r2SCAN gives the Al20 Ca1 Cr2(110) surface (Fd-3m) (CaCrAl₅ termination above 5 Al) a work function of 3.98 eV.

r2SCAN predicts that the In4 Ir1 Sc5(001) surface (P4/mmm) (Sc termination above Ir) has a work function of 3.62 eV.

r2SCAN gives the O6 Sr2 Ta1 Zr1(11-1) surface (C2/m) (O termination above ZrTaO₂) a work function of 1.42 eV.

r2SCAN gives the (10-10) surface of DyZn5 (P6/mmm) (ending in half a plane of Zn over 2 Zn) a work function of 4.39 eV.

r2SCAN predicts that the O15 Rh5 Sr6(21-31) surface (R32) (Sr termination above SrO, half a plane of O, O, Rh, O (out of SrO), O, RhO (out of RhO₂) and SrO) has a work function of 2.88 eV.

r2SCAN predicts that the Ge1 Li1 Sm1(10-10) surface (P-62m) (Sm termination above Ge) has a work function of 2.76 eV.

r2SCAN gives the L12 Pd₃Sn(100) surface (PdSn termination above 2 Pd) a work function of 4.16 eV.

r2SCAN gives the (100) surface of MnNi6Ge (P4/mmm) (ending in half a plane of NiGe over 2 Ni) a work function of 4.60 eV.

r2SCAN gives the tetragonal CuCr₂O₄(110) surface (I4₁/amd) (Cu termination above 2 O) a work function of 4.59 eV.

r2SCAN gives the Ba1 Pd3 Sn2(11-21) surface (P6mm) (Ba termination above Pd₂Sn₂) a work function of 2.77 eV.

r2SCAN gives the As2 Co2 La1(001) surface (I4/mmm) (half a plane of La termination above As) a work function of 2.11 eV.

r2SCAN predicts that the ordered TiGe₁.₅Si₀.₅(001) surface (C222₁) (TiGe₂ termination above TiGeSi) has a work function of 3.86 eV.

r2SCAN gives the Fe3 Ni2 O24 P6 Sn1(0001) surface (R3) (Fe (out of FeO₃) termination above 3 O (out of FeO₃) and 3 O) a work function of 7.99 eV.

r2SCAN gives the C1 Co1 Fe1 Ge2 Y2(100) surface (Cm) (half a plane of Y termination above C, Y, Ge and Fe) a work function of 3.00 eV.

r2SCAN predicts that the Ca1 Mg2 Pt1(011) surface (Pnma) (CaMg termination above Pt) has a work function of 2.75 eV.

r2SCAN gives the Cr3 Cu2 S8 Ta1(01-12) surface (R-3m) (half a plane of Cu termination above Cr₂S₄) a work function of 5.43 eV.

r2SCAN predicts that the Cr1 Ge3 La1(10-11) surface (P6₃/mmc) (Ge termination above La) has a work function of 3.49 eV.

r2SCAN gives the (010) surface of Ba5Ti4MoO15 (Cmmm) (ending in half a plane of O over BaTiO, 2 O, BaTiO, 2 O and BaMoO) a work function of 4.14 eV.

r2SCAN predicts that the In3 La3 Pd2 Zn1(10-10) surface (P-62m) (half a plane of LaZnIn termination above In) has a work function of 3.55 eV.

r2SCAN predicts that the Al1 N1 Ti2(10-11) surface (R3m) (Ti termination above Al) has a work function of 3.57 eV.

r2SCAN gives the Cu1 O1 Sc3(010) surface (Cmcm) (Sc termination above 2 O) a work function of 2.74 eV.

r2SCAN gives the Fe14 Ga1 Mn1(110) surface (Cmmm) (Fe₃Ga termination above 4 Fe) a work function of 4.16 eV.

r2SCAN gives the Ge2 Mg4 Sr1(110) surface (P4₂/mnm) (half a plane of Mg termination above Sr₂Ge₂) a work function of 3.28 eV.

r2SCAN predicts that the (001) surface of TbMnSi (P4/nmm) (ending in Tb over Si) has a work function of 2.66 eV.

r2SCAN predicts that the Co1 U1(100) surface (I2₁3) (Co termination above U) has a work function of 4.14 eV.

r2SCAN gives the Hf1 Sn1 Ta1(001) surface (I4/mmm) (Hf termination above Sn) a work function of 3.71 eV.

r2SCAN predicts that the stannite Cu₂ZnGeSe₄(110) surface (ZnGeSe₂ termination above Cu₂Se₂) has a work function of 5.42 eV.

r2SCAN gives the Al1 Fe1 Rh1 Ti1(110) surface (F-43m) (Al1 Fe1 Rh1 Ti1 termination above Al1 Fe1 Rh1 Ti1) a work function of 4.49 eV.

r2SCAN gives the B1 YP(110) surface (YP termination above YP) a work function of 3.82 eV.

r2SCAN gives the (011) surface of HfZr2IrAu2Al3 (Amm2) (ending in Au over Zr) a work function of 4.29 eV.

r2SCAN predicts that the As2 Cu1 Lu1(102) surface (P4/nmm) (CuAs termination above Lu) has a work function of 4.11 eV.

r2SCAN predicts that the CmPt₂(111) surface (Fd-3m) (half a plane of Cm termination above Pt) has a work function of 3.61 eV.